DFT results

- Rn (Im-3m, #229), at 6 GPa: r²SCAN+D3(BJ) volume 43.4 Å³ per atom
- Ni3Al (Cmmm): HSE03 density of states within about 0.2 eV of the Fermi level 0.484 states/eV per atom
- L12 TiPd3, -2.4% biaxial strain in the (111) plane: DFT-PBEsol (remark: doubtful: the average over energy may be far from the value at the Fermi level itself, and can even change the other way) density of states within about 0.2 eV of the Fermi level 0.516 states/eV per atom, mean Fermi velocity 2.225 10⁵ m/s
- Ge1 Mn4 Si1 V2 (P4/mmm, #123): DFT-PBEsol volume 11.3 Å³ per atom
- Ag1 B1 Ga1 Li1 O4 (I-4, #82): DFT-PBEsol volume 10.0 Å³ per atom
- GeF4 (C2/c), +2% biaxial strain in the (010) plane: HSE06+D3 theoretical band gap 8.33 eV
- Hf3Ga2 (P4/mbm), on the lattice of Hf3Si2: DFT-PBEsol theoretical band gap 0.00 eV
- Si1 Y2 Zn1 (P4/mmm, #123), on the lattice of La2ZnSi: DFT-PBEsol mean Fermi velocity 3.604 10⁵ m/s
- C4Cl6 (R-3m), at 4.5 GPa: HSE06+D3 lattice constant a 8.748 Å, lattice constant c 8.234 Å, density 2.380 g/cm³, mean distance to the nearest neighbour 1.583 Å, mean distance from the Cl site to its first shell of neighbours 1.753 Å
- Ag1 Hf1 Ti1 (I4mm, #107): WC density of states within about 0.2 eV of the Fermi level 0.527 states/eV per atom, mean Fermi velocity 3.860 10⁵ m/s
- C4H20B4Cl2P2O6 (P-1, #2): r²SCAN+D3(BJ) energy of formation -0.79 eV per atom
- tetrabasic lead sulfate (Pb5SO8), +1% biaxial strain in the (001) plane: HSEsol+SOC theoretical band gap 3.13 eV
- Ni3 Pd1 Pt1 Zr1 (Cm, #8), Cm order with 33% unlike pairs: DFT-r2SCAN energy of formation -0.46 eV per atom
- Nb6FePd (Pm-3): DFT-PBEsol energy of formation -0.10 eV per atom
- La2Rh4FeBi3 (P-4m2): PET-OMat-S (machine-learned potential) (remark: not the ground state) elastic constant C44 28.19 GPa, Poisson's ratio (Hill average) 0.383, longitudinal speed of sound in a polycrystal 3.665 km/s, transverse speed of sound in a polycrystal 1.597 km/s, elastic Debye temperature 190.6 K
- Bi2 Cu1 Li1 O2 S2 (P-4m2, #115): r²SCAN+D3(BJ) volume 15.8 Å³ per atom